Simulation summary

With r²SCAN, we obtain for ErBeSi (space group P63/mmc) (remark: 4f moments left out) a magnetization M of 0.00 μB per atom.
With r²SCAN, of the electrons alone, at long wavelengths, we obtain for potassium plumbate (space group Cmc21) a RI of 1.852 and a Δn of 0.275.
With r²SCAN, we obtain for wurtzite-derived β-copper gallium oxide a conduction-band effective mass of 0.76 mₑ.
Calculations on CaPt2Zn2 (space group I4/mmm) with PBEsol yield a magnetization M of 0.00 μB per atom.
Calculations on ZnLuLiF6 (space group P312) with r²SCAN yield a high-frequency dielectric constant ε∞ of 2.28, a wavenumber of the lowest optical phonon at the Γ point of 116 cm^-1 and a highest zone-centre vibrational frequency including the LO shift of 536 cm^-1.
Calculations on CsPbSF (space group Pmn21) with HSE06 yield a calculated Eg of 2.30 eV.
With DD-r²SCANH with spin-orbit coupling, we obtain for BePbO2 (space group C2221) a DD-r2SCANH minimum direct gap minus fundamental gap of 0.00 eV.
With PBEsol, we obtain for RbHClF (space group Cm) a magnetization M of 0.00 μB per atom.
Calculations on Ca2MgTeO6 (space group R-3) with r²SCAN yield a high-frequency dielectric constant ε∞ of 3.44, a wavenumber of the lowest optical phonon at the Γ point of 37 cm^-1, a highest zone-centre vibrational frequency including the LO shift of 787 cm^-1 and an average frequency ω_avg of the polar lattice vibrations of 77 cm^-1.
With PBEsol, we obtain for Ca2Cd5Si (space group P4/mmm) an enthalpy of formation of -0.19 eV/atom.
With r²SCAN+rVV10, we obtain for NaPS3 (space group Pm) a density of 2.34 g/cc, an energy relative to competing phases of 95 meV/atom and an E_coh of 3.38 eV/atom.
Calculations on YMg2ZnN3 (space group P63/mmc) with r²SCAN yield a magnetization M of 0.00 μB per atom.